Relaxed structures from a DFT study of these cases, among others:
- the reaction HF(g) → HF(surface, split or whole) on initially bare MgO(100), after adsorbing 0.7 HF per nm²
- the reaction HF(g) → HF(surface, split or whole) on initially bare MgO(100), after adsorbing 2.8 HF per nm²
- the removal of one surface atom as MgF2(g) on initially bare MgO(100), after adsorbing 2.8 HF per nm²
- the removal of one surface atom as H2O(g) on initially bare MgO(100), after adsorbing 2.8 HF per nm²
- the reaction HF(g) → HF(surface, split or whole) on initially bare MgO(100), after adsorbing 5.7 HF per nm²
- the removal of one surface atom as MgF2(g) on initially bare MgO(100), after adsorbing 5.7 HF per nm²
- the removal of one surface atom as H2O(g) on initially bare MgO(100), after adsorbing 5.7 HF per nm²
- the reaction HF(g) → HF(surface, split or whole) on initially bare MgO(100), after adsorbing 8.5 HF per nm²

They can include metastable forms and reference structures, such as a clean host or a free molecule. Learned potentials proposed many of the starting structures, and made any amorphous part.

The surface at one coverage (FHMg48O48), relaxed in r2SCAN+rVV10 with the first 32 atoms held:
98
Lattice="11.8655 0 0 0 11.8655 0 0 0 24" pbc="T T F"
O 1.464 1.476 2
O 4.431 1.476 2
O 7.397 1.476 2
O 10.364 1.476 2
Mg 2.948 2.96 2.04
Mg 5.915 2.96 2.04
Mg 8.881 2.96 2.04
Mg 11.847 2.96 2.04
O 1.464 4.442 2
O 4.431 4.442 2
O 7.397 4.442 2
O 10.364 4.442 2
Mg 2.948 5.926 2.04
Mg 5.915 5.926 2.04
Mg 8.881 5.926 2.04
Mg 11.847 5.926 2.04
O 1.464 7.408 2
O 4.431 7.408 2
O 7.397 7.408 2
O 10.364 7.408 2
Mg 2.948 8.892 2.04
Mg 5.915 8.892 2.04
Mg 8.881 8.892 2.04
Mg 11.847 8.892 2.04
O 1.464 10.375 2
O 4.431 10.375 2
O 7.397 10.375 2
O 10.364 10.375 2
Mg 2.948 11.859 2.04
Mg 5.915 11.859 2.04
Mg 8.881 11.859 2.04
Mg 11.847 11.859 2.04
Mg 1.468 1.479 4.129
Mg 4.417 1.484 4.137
Mg 7.401 1.47 4.113
Mg 10.365 1.473 4.119
O 2.955 2.966 4.149
O 5.91 2.973 4.135
O 8.878 2.959 4.117
O 11.843 2.955 4.118
Mg 1.472 4.428 4.137
Mg 4.419 4.43 4.105
Mg 7.4 4.443 4.124
Mg 10.367 4.442 4.115
O 2.962 5.921 4.135
O 5.908 5.92 4.135
O 8.879 5.928 4.119
O 11.846 5.929 4.114
Mg 1.459 7.412 4.113
Mg 4.432 7.412 4.124
Mg 7.405 7.417 4.113
Mg 10.366 7.41 4.118
O 2.948 8.889 4.117
O 5.916 8.89 4.119
O 8.882 8.893 4.118
O 11.845 8.892 4.117
Mg 1.462 10.377 4.119
Mg 4.431 10.379 4.115
Mg 7.399 10.377 4.118
Mg 10.365 10.376 4.117
O 2.944 11.855 4.118
O 5.918 11.858 4.114
O 8.881 11.857 4.117
O 11.844 11.855 4.117
O 1.429 1.44 6.24
O 4.445 1.465 6.208
O 7.409 1.468 6.233
O 10.356 1.476 6.235
Mg 5.964 2.904 6.202
Mg 8.891 2.959 6.2
Mg 11.831 2.961 6.201
O 7.405 4.444 6.243
O 10.362 4.443 6.233
O 1.454 4.457 6.208
Mg 8.898 5.925 6.201
Mg 11.842 5.921 6.197
Mg 2.892 5.976 6.202
Mg 5.98 5.991 6.203
O 1.457 7.42 6.233
O 4.432 7.416 6.243
O 7.412 7.424 6.238
O 10.365 7.409 6.237
Mg 2.948 8.902 6.2
Mg 5.913 8.909 6.201
Mg 8.886 8.898 6.201
Mg 11.846 8.893 6.201
O 1.464 10.368 6.235
O 4.431 10.373 6.233
O 7.397 10.377 6.237
O 10.362 10.374 6.238
Mg 2.95 11.842 6.201
Mg 5.91 11.853 6.197
Mg 8.882 11.857 6.201
Mg 11.84 11.851 6.204
O 4.527 4.539 6.313
Mg 2.843 2.854 6.414
H 4.198 4.208 7.244
F 3.448 3.463 8.152

The surface at one coverage (F4H4Mg48O48), relaxed in r2SCAN+rVV10 with the first 32 atoms held:
104
Lattice="11.8655 0 0 0 11.8655 0 0 0 24" pbc="T T F"
O 1.464 1.476 2
O 4.431 1.476 2
O 7.397 1.476 2
O 10.364 1.476 2
Mg 2.948 2.96 2.04
Mg 5.915 2.96 2.04
Mg 8.881 2.96 2.04
Mg 11.847 2.96 2.04
O 1.464 4.442 2
O 4.431 4.442 2
O 7.397 4.442 2
O 10.364 4.442 2
Mg 2.948 5.926 2.04
Mg 5.915 5.926 2.04
Mg 8.881 5.926 2.04
Mg 11.847 5.926 2.04
O 1.464 7.408 2
O 4.431 7.408 2
O 7.397 7.408 2
O 10.364 7.408 2
Mg 2.948 8.892 2.04
Mg 5.915 8.892 2.04
Mg 8.881 8.892 2.04
Mg 11.847 8.892 2.04
O 1.464 10.375 2
O 4.431 10.375 2
O 7.397 10.375 2
O 10.364 10.375 2
Mg 2.948 11.859 2.04
Mg 5.915 11.859 2.04
Mg 8.881 11.859 2.04
Mg 11.847 11.859 2.04
Mg 1.476 1.488 4.125
Mg 4.419 1.502 4.144
Mg 7.401 1.481 4.119
Mg 10.373 1.472 4.111
O 2.958 2.969 4.14
O 8.874 2.97 4.139
O 11.841 2.952 4.11
Mg 1.487 4.428 4.14
Mg 10.37 4.43 4.106
Mg 4.452 4.463 4.122
Mg 7.345 4.474 4.14
O 5.91 5.922 4.053
O 8.873 5.932 4.14
O 11.838 5.932 4.111
Mg 1.468 7.412 4.118
Mg 4.463 7.358 4.138
Mg 7.353 7.364 4.116
Mg 10.366 7.417 4.104
O 2.958 8.886 4.136
O 5.922 8.885 4.138
O 8.867 8.877 4.141
O 11.839 8.902 4.11
Mg 1.461 10.385 4.109
Mg 4.419 10.382 4.104
Mg 7.408 10.377 4.102
Mg 10.371 10.382 4.106
O 5.921 11.849 4.109
O 8.892 11.849 4.108
O 2.942 11.853 4.111
O 11.845 11.855 4.112
O 5.918 2.974 4.19
O 2.962 5.93 4.187
Mg 2.949 -0.001 6.193
O 1.434 1.444 6.226
O 4.433 1.429 6.208
O 7.447 1.419 6.203
O 10.378 1.463 6.235
Mg 8.944 2.893 6.221
Mg 11.853 2.96 6.196
O 1.417 4.442 6.197
F 4.346 4.371 6.198
O 10.377 4.435 6.228
Mg 8.998 5.921 6.167
Mg 11.837 5.922 6.187
O 10.362 7.419 6.234
O 1.415 7.455 6.208
Mg 8.938 8.948 6.208
Mg 11.844 8.902 6.191
Mg 2.884 8.958 6.212
Mg 5.912 9.01 6.164
O 1.453 10.389 6.234
O 4.425 10.391 6.227
O 7.409 10.372 6.233
O 10.372 10.382 6.237
Mg 5.914 11.849 6.176
Mg 8.893 11.853 6.188
Mg 11.852 11.863 6.199
O 7.55 4.412 6.269
Mg 2.749 5.967 6.337
O 7.476 7.486 6.319
O 4.405 7.572 6.263
Mg 5.971 2.772 6.357
Mg 2.849 2.864 6.444
H 6.975 4.832 6.942
H 6.916 6.929 6.912
H 4.806 6.979 6.929
F 5.954 5.957 7.83
F 3.285 5.976 8.175
O 5.97 3.238 8.295
F 3.21 3.257 8.296
Mg 4.589 4.611 8.286
H 5.662 2.467 8.776

The surface at one coverage (F8H8Mg48O48), relaxed in r2SCAN+rVV10 with the first 32 atoms held:
112
Lattice="11.8655 0 0 0 11.8655 0 0 0 24" pbc="T T F"
O 1.464 1.476 2
O 4.431 1.476 2
O 7.397 1.476 2
O 10.364 1.476 2
Mg 2.948 2.96 2.04
Mg 5.915 2.96 2.04
Mg 8.881 2.96 2.04
Mg 11.847 2.96 2.04
O 1.464 4.442 2
O 4.431 4.442 2
O 7.397 4.442 2
O 10.364 4.442 2
Mg 2.948 5.926 2.04
Mg 5.915 5.926 2.04
Mg 8.881 5.926 2.04
Mg 11.847 5.926 2.04
O 1.464 7.408 2
O 4.431 7.408 2
O 7.397 7.408 2
O 10.364 7.408 2
Mg 2.948 8.892 2.04
Mg 5.915 8.892 2.04
Mg 8.881 8.892 2.04
Mg 11.847 8.892 2.04
O 1.464 10.375 2
O 4.431 10.375 2
O 7.397 10.375 2
O 10.364 10.375 2
Mg 2.948 11.859 2.04
Mg 5.915 11.859 2.04
Mg 8.881 11.859 2.04
Mg 11.847 11.859 2.04
O 2.948 0.004 4.139
O 5.914 0.002 4.139
O 8.881 0.004 4.139
O 11.847 0.002 4.139
Mg 1.465 1.476 4.113
Mg 4.431 1.476 4.113
Mg 7.397 1.476 4.113
Mg 10.364 1.476 4.113
Mg 1.464 4.527 4.123
Mg 4.432 4.527 4.123
Mg 7.397 4.527 4.123
Mg 10.365 4.527 4.123
O 2.948 5.918 4.073
O 5.914 5.918 4.071
O 8.881 5.918 4.073
O 11.847 5.918 4.071
Mg 1.464 7.342 4.143
Mg 4.432 7.342 4.144
Mg 7.397 7.342 4.144
Mg 10.365 7.342 4.144
O 2.948 8.892 4.123
O 5.914 8.892 4.127
O 8.881 8.892 4.123
O 11.847 8.892 4.127
Mg 1.465 10.358 4.095
Mg 4.431 10.358 4.095
Mg 7.397 10.358 4.095
Mg 10.364 10.358 4.095
O 2.948 2.958 4.172
O 5.914 2.955 4.172
O 8.881 2.958 4.172
O 11.847 2.956 4.172
Mg 5.914 2.939 6.21
Mg 11.847 2.939 6.21
Mg 2.948 2.954 6.206
Mg 8.881 2.954 6.206
F 1.461 4.244 6.199
F 4.435 4.244 6.199
F 7.393 4.244 6.199
F 10.368 4.244 6.199
Mg 2.948 8.938 6.162
Mg 5.914 8.94 6.177
Mg 8.881 8.938 6.162
Mg 11.847 8.94 6.177
O 1.468 10.364 6.205
O 4.428 10.364 6.205
O 7.401 10.364 6.205
O 10.361 10.364 6.205
Mg 2.948 11.77 6.227
Mg 5.914 11.758 6.228
Mg 8.881 11.77 6.227
Mg 11.847 11.758 6.228
O 1.466 1.457 6.289
O 4.43 1.457 6.289
O 7.398 1.457 6.289
O 10.363 1.457 6.289
O 1.465 7.618 6.293
O 4.431 7.619 6.293
O 7.398 7.618 6.293
O 10.364 7.619 6.293
H 1.472 6.706 6.591
H 4.424 6.707 6.591
H 7.405 6.706 6.591
H 10.357 6.707 6.591
Mg 1.463 1.474 8.278
Mg 4.432 1.474 8.278
Mg 7.396 1.473 8.278
Mg 10.365 1.474 8.278
F 2.948 2.771 8.286
F 8.881 2.771 8.286
F 5.914 0.209 8.363
F 11.847 0.209 8.363
O 5.914 2.786 8.406
O 11.847 2.786 8.406
O 2.948 0.215 8.515
O 8.881 0.215 8.515
H 5.915 3.681 8.745
H 11.848 3.681 8.744
H 2.948 11.184 8.844
H 8.881 11.184 8.845

The surface at one coverage (F12H12Mg48O48), relaxed in r2SCAN+rVV10 with the first 32 atoms held:
120
Lattice="11.8655 0 0 0 11.8655 0 0 0 24" pbc="T T F"
O 1.464 1.476 2
O 4.431 1.476 2
O 7.397 1.476 2
O 10.364 1.476 2
Mg 2.948 2.96 2.04
Mg 5.915 2.96 2.04
Mg 8.881 2.96 2.04
Mg 11.847 2.96 2.04
O 1.464 4.442 2
O 4.431 4.442 2
O 7.397 4.442 2
O 10.364 4.442 2
Mg 2.948 5.926 2.04
Mg 5.915 5.926 2.04
Mg 8.881 5.926 2.04
Mg 11.847 5.926 2.04
O 1.464 7.408 2
O 4.431 7.408 2
O 7.397 7.408 2
O 10.364 7.408 2
Mg 2.948 8.892 2.04
Mg 5.915 8.892 2.04
Mg 8.881 8.892 2.04
Mg 11.847 8.892 2.04
O 1.464 10.375 2
O 4.431 10.375 2
O 7.397 10.375 2
O 10.364 10.375 2
Mg 2.948 11.859 2.04
Mg 5.915 11.859 2.04
Mg 8.881 11.859 2.04
Mg 11.847 11.859 2.04
O 2.95 0.006 4.129
O 5.915 0.004 4.133
O 8.878 -0.001 4.128
O 11.845 0.002 4.124
Mg 1.472 1.473 4.13
Mg 4.428 1.473 4.136
Mg 7.393 1.459 4.139
Mg 10.364 1.458 4.133
O 8.877 2.98 4.147
Mg 7.307 4.428 4.114
Mg 10.452 4.43 4.107
Mg 1.484 4.519 4.132
Mg 4.415 4.517 4.137
O 2.949 5.922 4.066
O 5.933 5.918 4.059
O 11.829 5.918 4.056
Mg 7.301 7.425 4.131
Mg 10.461 7.424 4.132
O 2.949 8.886 4.12
O 5.905 8.896 4.116
O 8.879 8.85 4.118
O 11.855 8.894 4.114
Mg 1.471 10.372 4.101
Mg 4.426 10.375 4.104
Mg 7.394 10.382 4.108
Mg 10.365 10.379 4.104
O 2.951 2.965 4.165
O 5.908 2.953 4.167
O 11.853 2.955 4.152
O 8.879 5.908 4.221
Mg 1.484 7.348 4.155
Mg 4.411 7.349 4.153
H 8.887 5.968 5.19
F 7.417 4.274 6.138
F 10.343 4.272 6.121
Mg 2.946 2.94 6.237
Mg 8.884 2.913 6.23
Mg 11.844 2.933 6.226
F 1.459 4.25 6.158
F 4.436 4.254 6.174
O 7.397 7.591 6.241
O 10.363 7.587 6.241
Mg 2.946 8.963 6.185
Mg 5.905 8.973 6.188
Mg 8.882 8.955 6.188
Mg 11.855 8.975 6.189
O 1.465 10.369 6.171
O 4.433 10.37 6.186
O 7.399 10.355 6.181
O 10.36 10.353 6.169
Mg 11.843 11.784 6.246
O 1.469 1.467 6.271
O 4.428 1.464 6.302
O 7.393 1.464 6.289
O 10.365 1.465 6.265
Mg 5.914 2.925 6.263
O 1.457 7.622 6.282
O 4.437 7.623 6.284
Mg 2.946 11.783 6.254
Mg 5.916 11.787 6.275
Mg 8.884 11.781 6.269
H 1.478 6.724 6.621
H 4.401 6.72 6.608
H 7.248 6.738 6.656
H 10.521 6.743 6.671
F 8.908 2.806 8.213
F 11.846 2.806 8.201
F 2.924 0.19 8.296
F 5.917 0.212 8.337
F 8.887 0.189 8.27
F 11.853 0.179 8.254
Mg 1.44 1.465 8.338
F 2.917 2.781 8.281
O 5.92 2.826 8.339
Mg 4.418 1.485 8.385
Mg 7.426 1.485 8.425
Mg 10.374 1.475 8.421
H 5.886 3.681 8.767
F 10.459 1.473 10.341
O 1.185 1.655 10.425
O 4.204 1.312 10.49
H 0.204 1.479 10.545
O 7.848 1.493 10.484
H 8.839 1.418 10.577
H 1.263 2.597 10.617
H 3.284 1.106 10.715
H 4.731 0.573 10.813
H 7.62 2.302 10.948

The surface at one coverage (F16H16Mg48O48), relaxed in r2SCAN+rVV10 with the first 32 atoms held:
128
Lattice="11.8655 0 0 0 11.8655 0 0 0 24" pbc="T T F"
O 1.464 1.476 2
O 4.431 1.476 2
O 7.397 1.476 2
O 10.364 1.476 2
Mg 2.948 2.96 2.04
Mg 5.915 2.96 2.04
Mg 8.881 2.96 2.04
Mg 11.847 2.96 2.04
O 1.464 4.442 2
O 4.431 4.442 2
O 7.397 4.442 2
O 10.364 4.442 2
Mg 2.948 5.926 2.04
Mg 5.915 5.926 2.04
Mg 8.881 5.926 2.04
Mg 11.847 5.926 2.04
O 1.464 7.408 2
O 4.431 7.408 2
O 7.397 7.408 2
O 10.364 7.408 2
Mg 2.948 8.892 2.04
Mg 5.915 8.892 2.04
Mg 8.881 8.892 2.04
Mg 11.847 8.892 2.04
O 1.464 10.375 2
O 4.431 10.375 2
O 7.397 10.375 2
O 10.364 10.375 2
Mg 2.948 11.859 2.04
Mg 5.915 11.859 2.04
Mg 8.881 11.859 2.04
Mg 11.847 11.859 2.04
Mg 1.465 1.42 4.132
Mg 4.431 1.42 4.132
Mg 7.397 1.42 4.132
Mg 10.364 1.42 4.132
Mg 1.465 4.486 4.092
Mg 4.431 4.486 4.092
Mg 7.397 4.486 4.092
Mg 10.364 4.486 4.092
O 2.948 5.921 4.077
O 5.914 5.921 4.077
O 8.881 5.921 4.077
O 11.847 5.921 4.077
Mg 1.465 7.351 4.116
Mg 4.431 7.351 4.116
Mg 7.397 7.351 4.116
Mg 10.364 7.351 4.116
Mg 1.464 10.416 4.103
Mg 4.431 10.416 4.103
Mg 7.397 10.416 4.103
Mg 10.364 10.416 4.103
O 2.948 11.854 4.089
O 5.914 11.854 4.088
O 8.88 11.854 4.088
O 11.847 11.854 4.089
O 2.948 2.976 4.194
O 5.914 2.976 4.194
O 8.881 2.976 4.194
O 11.847 2.976 4.194
O 2.948 8.904 4.193
O 5.914 8.904 4.193
O 8.881 8.904 4.193
O 11.847 8.904 4.193
F 1.465 1.699 6.178
F 4.431 1.699 6.178
F 7.398 1.699 6.178
F 10.364 1.699 6.178
H 1.466 5.397 6.218
H 4.432 5.397 6.218
H 7.398 5.397 6.218
H 10.365 5.397 6.218
F 1.465 7.579 6.152
F 4.431 7.579 6.152
F 7.398 7.579 6.152
F 10.364 7.579 6.152
Mg 2.948 3.001 6.263
Mg 5.914 3.001 6.263
Mg 8.881 3.001 6.263
Mg 11.847 3.001 6.263
Mg 2.948 8.883 6.263
Mg 5.915 8.883 6.263
Mg 8.881 8.883 6.263
Mg 11.848 8.883 6.263
H 1.468 11.273 6.287
H 4.434 11.273 6.286
H 7.401 11.273 6.287
H 10.369 11.273 6.287
O 1.465 4.44 6.372
O 4.431 4.44 6.372
O 7.398 4.44 6.372
O 10.364 4.44 6.372
O 1.466 10.312 6.406
O 4.432 10.312 6.406
O 7.399 10.312 6.406
O 10.365 10.312 6.406
O 2.948 3.102 8.346
O 5.915 3.102 8.346
O 8.881 3.102 8.346
O 11.847 3.102 8.346
O 2.948 8.887 8.338
O 5.915 8.887 8.338
O 8.881 8.886 8.337
O 11.848 8.886 8.338
Mg 1.465 4.478 8.441
Mg 4.431 4.478 8.441
Mg 7.398 4.479 8.44
Mg 10.364 4.479 8.44
Mg 1.465 10.255 8.492
Mg 4.431 10.255 8.492
Mg 7.398 10.254 8.492
Mg 10.364 10.255 8.492
H 2.949 7.973 8.643
H 5.915 7.972 8.642
H 8.882 7.972 8.641
H 11.848 7.972 8.642
H 2.949 2.209 8.702
H 5.916 2.209 8.702
H 8.882 2.209 8.701
H 11.847 2.209 8.703
F 2.948 5.65 8.83
F 5.914 5.65 8.829
F 11.848 5.65 8.83
F 8.881 5.65 8.828
F 2.948 11.408 8.911
F 5.915 11.407 8.912
F 8.881 11.406 8.913
F 11.847 11.407 8.911

The surface at one coverage (F24H24Mg48O48), relaxed in r2SCAN+rVV10 with the first 32 atoms held:
144
Lattice="11.8655 0 0 0 11.8655 0 0 0 24" pbc="T T F"
O 1.464 1.476 2
O 4.431 1.476 2
O 7.397 1.476 2
O 10.364 1.476 2
Mg 2.948 2.96 2.04
Mg 5.915 2.96 2.04
Mg 8.881 2.96 2.04
Mg 11.847 2.96 2.04
O 1.464 4.442 2
O 4.431 4.442 2
O 7.397 4.442 2
O 10.364 4.442 2
Mg 2.948 5.926 2.04
Mg 5.915 5.926 2.04
Mg 8.881 5.926 2.04
Mg 11.847 5.926 2.04
O 1.464 7.408 2
O 4.431 7.408 2
O 7.397 7.408 2
O 10.364 7.408 2
Mg 2.948 8.892 2.04
Mg 5.915 8.892 2.04
Mg 8.881 8.892 2.04
Mg 11.847 8.892 2.04
O 1.464 10.375 2
O 4.431 10.375 2
O 7.397 10.375 2
O 10.364 10.375 2
Mg 2.948 11.859 2.04
Mg 5.915 11.859 2.04
Mg 8.881 11.859 2.04
Mg 11.847 11.859 2.04
O 5.911 2.958 4.028
O 11.852 5.929 4.032
O 5.913 8.889 4.027
O 11.844 11.859 4.038
Mg 4.414 1.547 4.143
Mg 7.416 1.558 4.125
O 2.912 2.958 4.142
O 8.914 2.953 4.129
Mg 4.415 4.37 4.132
Mg 1.49 4.525 4.143
O 2.992 5.926 4.134
O 8.854 5.921 4.138
Mg 10.342 7.337 4.137
Mg 7.425 7.48 4.138
O 2.914 8.894 4.145
O 8.915 8.885 4.122
Mg 4.409 10.301 4.134
Mg 7.412 10.288 4.133
O 2.986 11.858 4.136
O 8.832 11.86 4.137
Mg 1.475 1.395 4.169
Mg 10.336 1.4 4.15
O 11.855 2.953 4.213
Mg 7.414 4.363 4.167
Mg 10.351 4.516 4.155
O 5.92 5.924 4.204
Mg 1.485 7.333 4.163
Mg 4.423 7.483 4.161
O 11.853 8.896 4.219
Mg 1.487 10.456 4.153
Mg 10.342 10.452 4.17
O 5.911 11.858 4.186
H 11.798 3.012 5.184
H 5.929 5.925 5.179
H 11.801 8.93 5.192
H 5.918 11.863 5.16
F 7.534 1.477 6.114
F 10.15 1.467 6.148
F 1.677 4.445 6.127
F 4.275 4.441 6.12
F 7.599 7.373 6.117
F 10.206 7.43 6.129
F 1.681 10.37 6.145
F 4.284 10.388 6.133
O 7.448 10.365 6.146
O 1.598 1.467 6.199
O 4.339 1.454 6.164
O 10.274 4.386 6.156
O 7.502 4.47 6.181
O 1.594 7.402 6.196
O 4.337 7.395 6.175
O 10.191 10.35 6.167
Mg 2.948 2.942 6.356
Mg 8.87 2.968 6.435
Mg 2.986 5.934 6.425
Mg 8.913 5.891 6.393
Mg 2.958 8.875 6.388
Mg 8.854 8.892 6.433
Mg 8.815 11.832 6.364
Mg 2.975 11.864 6.452
H 6.629 10.207 6.625
H 5.118 1.678 6.683
H 0.778 7.282 6.69
H 0.819 1.345 6.751
H 6.763 4.325 6.79
H 10.984 4.431 6.823
H 5.073 7.567 6.789
H 10.834 10.503 6.888
F 8.792 0.062 8.275
F 3.166 2.961 8.262
F 9.265 5.933 8.281
F 3.139 8.955 8.299
O 8.67 3.056 8.438
O 3.095 5.838 8.446
O 8.588 8.828 8.441
F 2.911 11.819 8.393
H 7.769 3.423 8.488
F 5.962 3.689 8.543
F 11.697 4.156 8.495
F 5.74 7.903 8.473
H 7.62 8.789 8.467
F 11.193 10.708 8.529
H 2.19 5.654 8.731
H 0.692 2.923 9.169
Mg 4.331 4.332 9.303
Mg 10.043 4.237 9.411
Mg 4.116 7.431 9.372
H 0.391 10.284 9.445
Mg 9.581 10.306 9.451
H 6.395 2.471 9.602
H 6.706 7.388 9.62
Mg 8.815 1.414 9.723
Mg 2.937 1.571 9.722
O 1.004 2.135 9.688
Mg 9.246 7.247 9.766
Mg 2.988 10.277 9.825
O 6.852 1.764 10.119
O 1.06 9.973 10.128
H 0.226 1.919 10.226
F 4.912 5.893 10.271
O 7.34 7.122 10.335
F 10.234 2.538 10.397
F 10.282 8.735 10.387
F 4.011 2.935 10.573
F 9.925 5.674 10.649
F 3.76 8.747 10.692
H 0.589 9.317 10.653
F 9.148 11.661 10.707
O 3.46 0.036 10.807
H 6.213 1.421 10.751
H 6.859 6.437 10.814
H 3.625 0.062 11.748
